compound, symmetry, system, theory, remark, result
a-InGaZnO (In:Ga:Zn = 1:4:1), -, "Ga atom (neighbours O at 1.81, 1.81 and 1.87 Å; nearest metal Ga at 3.14 Å; 1.75 Å from the defect) with the most spin in its sphere at an O vacancy (charge +1; the missing O was bonded to 3 Ga; nearest metals Ga at 1.7 Å, Ga at 2.1 Å, Ga at 2.4 Å, Ga at 3.4 Å and In at 3.6 Å)", LAK on r²SCAN geometries, a learned potential made the glass; this form is never the stable one in HSE06, net s spin on the atom (in its PAW sphere) 0.053 electrons; net p spin on the atom (in its PAW sphere) 0.072 electrons; net d spin on the atom (in its PAW sphere) 0.009 electrons
surface-bound Si₂H₆ on silicon-terminated CoSi₂(111), -, -, optB88-vdW//rev-vdW-DF2, "the same calculation in rev-vdW-DF2 missed its lab check on binding energies; an adsorbed state has a lower form, perhaps behind a barrier", harmonic free energy of adsorption at 10 Pa (200 °C) 0.66 eV; harmonic free energy of adsorption at 10 Pa (300 °C) 0.87 eV; harmonic free energy of adsorption at 10 Pa (400 °C) 1.08 eV
amorphous Ga-Zn mixed oxide with a molar Ga-to-Zn ratio of 2:1, -, "Zn atom (bonded to 5 O; 2.55 Å from the defect) at interstitial H (charge +1; as a hydroxyl; nearest metals Ga at 2.4 Å, Zn at 2.5 Å, Zn at 2.5 Å, Ga at 2.7 Å and Ga at 2.8 Å)", r2SCAN, such values missed their lab check; a learned potential made the glass, quadrupole coupling C_Q of ⁶⁷Zn -26.6 MHz; field-gradient asymmetry η 0.48
α-quartz silica, P3₂21, Au interstitial defect, HSE06, "a lower state may be missing; spin-orbit coupling matters here, and is left out; less sure for a partly filled d or f shell; the host's gap may be too narrow; this method missed its lab check", transition level above valence band (+1/-1) 5.07 eV; transition level below conduction band (+1/-1) 2.75 eV
gas-phase reaction InH2(SMe) → InH + MeSH, -, -, transition-state theory on ωB97M(2)//PBE0-D3(BJ), not checked against measurements, log10 of the high-pressure rate constant in s⁻¹ (200 °C) -8.5; log10 of the high-pressure rate constant in s⁻¹ (300 °C) -4.7; log10 of the high-pressure rate constant in s⁻¹ (400 °C) -2.0
clean W(110) single-crystal surface, -, "ordered monolayer of the thiol C12H26S (R-SH → RS* + ½ H2, R = dodecyl)", BEEF-vdW on rev-vdW-DF2 geometries, "not checked against measurements; a small difference, which magnifies errors", "reaction energy per added molecule (on going from 3.54 to 4.04 per nm², negative if favourable) -1.7 eV; reaction energy per added molecule (on going from 4.04 to 4.72 per nm², negative if favourable) -3.2 eV"
a-InGaZnO (In:Ga:Zn = 1:1:2), -, "O atom (bonded to 2 Ga and 1 Zn at 1.84 to 2.15 Å), undefected host, quenched structure no. 3", r2SCAN, such values missed their lab check; a learned potential made the glass, quadrupole coupling C_Q of ¹⁷O 4.93 MHz; field-gradient asymmetry η 0.12
borophosphosilicate glass (BPSG) with 3 B and 2 P atoms per 14 Si atoms (Si₂₈B₆P₄O₇₅ cell), -, "reaction B-O + HF → B-F + H-O of one molecule with one B-O bond, one typical site, d(B–O) = 1.36 Å, ∠B–O–Si = 124°, attacked B coordination 3 O, leaving O coordination 1 B + 1 Si", rev-vdW-DF2 on r²SCAN+rVV10 geometries, "barely checked against measurements; the glass is a bond-switching model; probably about 0.2 eV too low, to judge by coupled cluster on molecules; the attacked bond doesn't fully break", transition-state energy (relative to the free gas and the empty glass) 0.82 eV; activation barrier (from the molecule's lowest state beside the bond) 1.18 eV
polar o-ZrO₂ with 6.25% of the cations replaced by Ge, -, "in-plane lattice fixed to the polar phase's (001) plane at +3% biaxial strain, most stable orientation of this phase, one Zr₃₀Ge₂O₆₄ special quasirandom structure", r2SCAN, not checked against measurements, shortest edge of the pseudocubic cell 4.980 Å; middle edge of the pseudocubic cell 5.205 Å; longest edge of the pseudocubic cell 5.478 Å
"fluorinated monoclinic HfO2(-111), with 18.3 F per nm²", -, "reaction Hf(NMe2)3* + F* → Hf vacancy + HfF(NMe2)3(g) at a top Hf atom (originally bonded to already come out onto the surface, 6.3 Å from its site, and has 6 F), in a rebuilt form of the surface, 1.31 nm² cell", rev-vdW-DF2//r²SCAN+rVV10, "not checked against measurements; the surface has many rebuilt forms, and lower ones may exist; the surface is metastable, as it has a lower form", desorption energy of the etch product 2.51 eV
clean (101) facet of anatase-phase TiO₂, -, "ordered monolayer of the thiol C11H24S (R-SH → RS* + H*, R = undecyl, H* on a surface anion), packing density 2.58 molecules/nm², 1 per supercell", optB88-vdW on rev-vdW-DF2 geometries, "not checked against measurements; protons moved, so the layer isn't quite the equation's product", "reaction energy per molecule (from the uncoated surface and the gas, negative if favourable) -2.11 eV"
(101̄0)-oriented β-Si₃N₄ whose initially bare surface has lost 2 N and gained 3 O at each of 6.0 sites per nm², -, "reaction 2 N(surface) + 3/2 O2(g) → 3 O(surface) + N2(g), surface area of 1.32 nm² per cell", r²SCAN+rVV10, not checked against measurements; the slab may be too thin, mean reaction energy (from zero up to this coverage) -10.98 eV
hydrolytic cleavage of the silicon–germanium bond of the SiGe model compound Si(GeH₃)₂F-GeH₃ by H2O in an aqueous medium, -, "neat H₂O, associative path, 3 added explicit H₂O", B3LYP-D4/C-PCM, this method missed its lab check; ωB97M-V's barriers for Ge and SiGe are far above those from measured etch rates, Gibbs energy rise at 25 °C (between the two points that set ωB97M-V's barrier) 93.5 kJ/mol
F adatom on Cu(111), -, "least strongly bound atom of the F adlayer (9.9 nm⁻², 5 per cell), lowest-energy site, other adatoms remaining on the surface", rev-vdW-DF2, -, height of F above the clean surface's top atoms 1.43 Å; distance from F to the nearest Cu 2.00 Å; distance from F to the nearest other F of the layer 2.72 Å; Bader charge of F -0.63 e
InGaZnO₄ in the amorphous phase, -, "Zn atom (neighbours O at 1.93, 1.99, 2.02 and 2.04 Å; H at 1.67 Å; nearest metal In at 2.95 Å; 1.67 Å from the defect) at interstitial H (charge 0; as H on metal; nearest metals Zn at 1.7 Å, In at 1.9 Å, Ga at 2.8 Å, Zn at 2.8 Å and In at 2.9 Å)", HSE06 on r²SCAN geometries, a learned potential made the glass; the structure isn't a minimum in HSE06; this form is never the stable one in HSE06, net s spin on the atom (in its PAW sphere) -0.010 electrons; net p spin on the atom (in its PAW sphere) -0.010 electrons; net d spin on the atom (in its PAW sphere) 0.087 electrons
polar o-HfO₂ with 6.25% of the cations replaced by Ce, -, "biaxially strained (-1%) (001) film, single Hf₃₀Ce₂O₆₄ SQS, coherent polarization reversal through the tetragonal structure", HSE06 on r²SCAN+rVV10 geometries, not checked against measurements, switching barrier 67.9 meV per formula unit
SrAu₂In₂, Pnma, "r²SCAN geometry, b < a < c setting", r²SCAN + SOC + Boltzmann transport with a constant relaxation time, the same calculation in r2SCAN missed its lab check on Hall coefficients for a constant mean free path, ordinary weak-field Hall coefficient at 295 K (negative if electron-like) (field along a) 1.57 ×10⁻¹⁰ m³/C; ordinary weak-field Hall coefficient at 295 K (negative if electron-like) (field along b) 2.35 ×10⁻¹⁰ m³/C; ordinary weak-field Hall coefficient at 295 K (negative if electron-like) (field along c) 4.57 ×10⁻¹⁰ m³/C; ordinary weak-field Hall coefficient at 295 K (negative if electron-like) (averaged over directions) 2.83 ×10⁻¹⁰ m³/C
zinc-blende gallium arsenide, -, "O-H pair (O_As–Hᵢ), charge 0, atom: As with 4 Ga at 2.43 to 2.44 Å, 3.3 Å from the defect", HSE06 ΔSCF on r²SCAN geometries, such values missed their lab check; one k-point can split like atoms by about 0.3 eV, core-level As 3d binding-energy shift (relative to the perfect crystal) -0.12 eV
the gas-phase dissociation Te(OH)(OMe) → Te(OH) + OCH3, -, -, B2GP-PLYP-D3(BJ)//ωB97X-D3(BJ), not checked against measurements, bond dissociation energy at 0 K 2.36 eV
gas-phase dissociative electron attachment e⁻ + SiMe(OEt)3 → Si(OEt)3 + CH3⁻, -, -, ωB97M-V//ωB97X-D3(BJ), not checked against measurements, thermochemical threshold energy at 0 K 4.19 eV
Ag (silver), Fm3̄m, "O–vacancy complex, O coordination: 4 Ag, incl. E_f(vacancy), O source: O₂ gas", PBEsol on rescaled r²SCAN geometries, not checked against measurements, solution energy (without zero-point energy) 0.56 eV; solution energy (with zero-point energy from r2SCAN) 0.55 eV
transition state in the aqueous cleavage of the Ge-Si bond of GeH3-SiH3 (a cluster model of SiGe) by HF, -, "3 further explicit waters, etchant at 1 mol/L, direct path with no adduct; at this point: Ge-F forms, Ge-Si breaks and H transfer", B3LYP-D4/C-PCM, -, Ge-Si distance (bond to the leaving group) 3.292 Å; magnitude of the imaginary frequency 180 cm-1; Ge-F distance (forming bond) 1.841 Å; angle between the forming bond and the bond to the leaving group 166 degrees
antipolar orthorhombic Pbca HfO₂ with a scandium cation fraction of 6.25% and a compensating oxygen-vacancy concentration of 1.56% of O sites, -, "cell and ions relaxed to zero stress, single Hf₃₀Sc₂O₆₃ SQS cell", HSE06 on r²SCAN+rVV10 geometries, not checked against measurements, energy relative to the polar Pca21 phase -9.8 meV per formula unit
"HfO₂:Y,Ge (Pbcn, cation fractions 12.5% Y and 6.25% Ge, compensating V_O on 3.12% of O sites)", -, "cell and ions relaxed to zero stress, single Hf₂₆Y₄Ge₂O₆₂ SQS cell", r²SCAN+rVV10, -, mean Bader charge of Y 2.23 e; mean Bader charge of Hf 2.73 e; mean Bader charge of Ge 2.50 e; mean Bader charge of O -1.37 e
Cr atom occupying the B lattice site of a freestanding h-BN single layer, -, -, HSE06, "such sites, shapes and spins missed their lab check", "net spin moment (charge +1) 2 μB; distance from the Cr atom to its nearest neighbour, N (charge +1) 1.75 Å; Bader charge of the Cr atom (charge +1) 1.67 e; net spin moment (charge 0) 3 μB; distance from the Cr atom to its nearest neighbour, N (charge 0) 1.82 Å; Bader charge of the Cr atom (charge 0) 1.53 e"
"AB-type thermal ALD of PtSi (A = PtCl₂(CO)₂, B = SiH₃Cl) on Si-terminated PtSi(011) (cell axes b < a < c)", -, "doses: 10 Pa for 2 s then 100 Pa for 10 s, with 5 s purges", a mean-field microkinetic model on RPBE//rev-vdW-DF2 (worse than guessing on published processes), "this model missed its lab check; growth from the precursor alone may be false; the model has no sink for the precursor's carbon, so any that stays limits growth; some by-products' volatility is assumed; saturation is unsure, as dense layers rebuild the surface; self-limited growth, off the film's composition", net Pt growth per cycle (400 °C) 0.33 atoms/nm²; net Si growth per cycle (400 °C) 0.17 atoms/nm²
an isolated pair of neutral Ge and Br atoms, -, "lowest electronic state found, classical scattering by the repulsive part of the potential, by centre-of-mass energy", scalar-relativistic r²SCAN, not checked against measurements, momentum-transfer cross section (at 100 eV) 4.08 Å²; momentum-transfer cross section (at 300 eV) 2.50 Å²; momentum-transfer cross section (at 1000 eV) 1.39 Å²; momentum-transfer cross section (at 3000 eV) 0.723 Å²
amorphous Ga-Zn mixed oxide with a molar Ga-to-Zn ratio of 1:2, -, "Zn atom (neighbours O at 1.87, 1.93 and 1.94 Å; nearest metal Ga at 2.79 Å; 1.6 Å from the defect) at an O vacancy (charge +1; the missing O was bonded to 1 Ga and 2 Zn; nearest metals Zn at 1.6 Å, Ga at 1.8 Å, Zn at 2.4 Å, Ga at 3.2 Å and Zn at 3.4 Å)", r2SCAN, a learned potential made the glass; this form is never the stable one in HSE06, net s spin on the atom (in its PAW sphere) 0.022 electrons; net p spin on the atom (in its PAW sphere) 0.045 electrons; net d spin on the atom (in its PAW sphere) 0.020 electrons
gaseous ZnH(vinyl), -, name: hydrido(vinyl)zinc, B2GP-PLYP-D3(BJ)//ωB97X-D3(BJ), not checked against measurements; more diffuse functions might bind the anion more; the ion is at best metastable, adiabatic electron affinity -0.41 eV; anion vertical detachment energy 0.16 eV
a-InGaZnO (In:Ga:Zn = 10:1:1), -, "O atom (bonded to 3 In; 3.31 Å from the defect) at an O vacancy holding one H (charge -1; as H on metal; the missing O was bonded to 3 In; nearest metals In at 2.1 Å, In at 2.1 Å, In at 3.1 Å, In at 3.6 Å and Ga at 3.7 Å)", LAK on r²SCAN geometries, "such values missed their lab check; a learned potential made the glass; it may ionize in a larger cell; metals trap two of the electrons, and in HSE06 such forms are almost never as stable as charge +1; includes a lasting rearrangement of the glass", quadrupole coupling C_Q of ¹⁷O 3.93 MHz
an isolated pair of neutral Li and I atoms, -, "lowest electronic state found, classical scattering by the repulsive part of the potential, by centre-of-mass energy", scalar-relativistic CCSD(T), not checked against measurements, momentum-transfer cross section (at 100 eV) 2.34 Å²; momentum-transfer cross section (at 300 eV) 1.23 Å²; momentum-transfer cross section (at 1000 eV) 0.512 Å²; momentum-transfer cross section (at 3000 eV) 0.203 Å²
isolated neutral H–Si diatomic system, -, "ΔE = E_pair − ΣE_atom, lowest electronic state identified", scalar-relativistic ωB97M-V, not checked against measurements, interaction energy (0.25 Å apart) 233.6 eV; interaction energy (0.3 Å apart) 163.3 eV; interaction energy (0.35 Å apart) 120.4 eV; interaction energy (0.4 Å apart) 92.09 eV; interaction energy (0.45 Å apart) 71.99 eV; interaction energy (0.5 Å apart) 56.62 eV